| compound | space group | functional | shear elastic modulus [GPa] | Young's modulus [GPa] |
|---|---|---|---|---|
| Sb4 Se5 Te1 | No. 160 | r²SCAN+rVV10 | 21 | 53 |
| Cu1 La2 Si3 | No. 187 | r2SCAN | 43 | 112 |
| Ba2 Ge2 Pb1 | No. 127 | r2SCAN | 20 | 51 |
| Cd2 Li1 Te4 Y1 | No. 156 | r²SCAN+rVV10 | 11 | 31 |
| LuSAG (Lu3Sc2Al3O12) | - | r2SCAN | 92 | 235 |
| Al3 Au4 | No. 229 | r2SCAN | 34 | 94 |
| Ga2 O7 Ti2 | No. 87 | r2SCAN | 79 | 207 |
| Ca6 K2 O15 Si4 | No. 13 | r2SCAN | 60 | 149 |
| O5 Sb1 V1 | No. 14 | r2SCAN | 78 | 191 |
| Bi2 Cr1 Fe1 O6 | No. 4 | r2SCAN | 69 | 173 |
| C5 Ta5 Zr1 | No. 12 | r2SCAN | 179 | 445 |
| Pt3Se4 | R-3m | r²SCAN+D4 | 34 | 87 |